Ca6TiS8 [Fm-3m] / PET-OMat-S (machine-learned potential) (remark: without LO-TO splitting) / highest phonon wavenumber at q = 0 (without LO–TO splitting) 281 cm-1